First-principles data

compound  system  method  remark  Eckart tunneling factor at the highest transition state (100 °C)  Eckart tunneling factor at the highest transition state (200 °C)  Eckart tunneling factor at the highest transition state (300 °C)  Eckart tunneling factor at the highest transition state (400 °C)
reaction of SiCl$_{4}$ with PH$_{3}$ to form PH$_{2}$SiCl$_{3}$ and HCl in the gas phase  -  ωB97M-V//ωB97X-D3(BJ)  -  1.9  1.4  1.3  1.2
ligand redistribution SnCl$_{2}$(g) + GeH$_{4}$(g) → SnHCl(g) + GeH$_{3}$Cl(g)  -  ωB97M-V//ωB97X-D3(BJ)  -  1.1  1  1  1
gas-phase oxidative-addition pathway from IrH(CO)$_{3}$ + SiH$_{2}$Cl$_{2}$ to IrH(SiH$_{2}$Cl)Cl(CO)$_{3}$  -  ωB97M-V//ωB97X-D3(BJ)  -  1  1  1  1
gas-phase [Co(tmeda)Cl$_{2}$] + OH ⟶ [Co(CH$_{3}$N(CH$_{3}$)CH$_{2}$CHN(CH$_{3}$)CH$_{3}$)Cl$_{2}$] + H$_{2}$O  tmeda: tetramethylethylenediamine  ωB97M-V//ωB97X-D3(BJ)  spin-contaminated  1.7  1.4  1.3  1.2
the gas-phase protolysis SiHCl3 + CH3CH2OH → SiHCl2OCH2CH3 + HCl  -  ωB97M-V//ωB97X-D3(BJ)  -  1  1  1  1
gas-phase oxidative-addition pathway from IrH(CO)$_{3}$ + CH$_{3}$OH to IrH$_{2}$(CH$_{3}$O)(CO)$_{3}$  -  ωB97M-V//ωB97X-D3(BJ)  -  5.1  2.5  1.8  1.5
gas-phase reaction of the precursor Rh(hfac)(CO)$_{2}$ with the co-reactant Si$_{2}$H$_{6}$, giving Rh(SiH$_{3}$)$_{2}$(hfac)(CO)$_{2}$ by oxidative addition  hfac: hexafluoroacetylacetonate  ωB97M-V//ωB97X-D3(BJ)  -  1  1  1  1
vapor-phase abstraction reaction of RhH(PF$_{3}$)$_{4}$ with hydrogen atoms producing Rh(PF$_{3}$)$_{4}$ and H$_{2}$  -  ωB97M-V//ωB97X-D3(BJ)  -  1.1  1.1  1  1
ligand redistribution ReF$_{6}$(g) + AlH$_{3}$(g) → ReHF$_{5}$(g) + AlH$_{2}$F(g)  -  ωB97M-V//ωB97X-D3(BJ)  -  1  0.99  0.99  0.99
Sb(N(CH$_{3}$)$_{2}$)3 + Si$_{2}$H$_{6}$ → SbH(N(CH$_{3}$)$_{2}$)2 + CH$_{3}$N(CH$_{3}$)SiH$_{2}$SiH$_{3}$ (gas phase)  -  ωB97M-V//ωB97X-D3(BJ)  -  1  1  1  1
reaction of SiHCl$_{3}$ with PH$_{3}$ to form PH$_{2}$SiHCl$_{2}$ and HCl in the gas phase  -  ωB97M-V//ωB97X-D3(BJ)  -  1.9  1.5  1.3  1.2
the gas-phase ligand exchange WBr5 + BCl3 → WBr4Cl + BBrCl2  -  ωB97M-V//ωB97X-D3(BJ)  -  1  1  1  1
reaction of Ta(CH$_{3}$)$_{2}$Cl$_{2}$F with HF to form Ta(CH$_{3}$)Cl$_{2}$F$_{2}$ and CH$_{4}$ in the gas phase  -  ωB97M-V//ωB97X-D3(BJ)  -  1.3  1.2  1.1  1.1
ligand redistribution HfF$_{4}$(g) + BCl$_{3}$(g) → HfClF$_{3}$(g) + BCl$_{2}$F(g)  -  ωB97M-V//ωB97X-D3(BJ)  -  1  1  1  1
gas-phase abstraction Ru(cymene)(chd) + CH$_{3}$ → Ru(cyclo[C(CH(CH$_{2}$)(CH$_{3}$))CHCHC(CH$_{3}$)CHCH])(chd) + CH$_{4}$  chd: 1,3-cyclohexadiene, cymene: p-cymene  ωB97M-V//ωB97X-D3(BJ)  -  13  4.3  2.6  2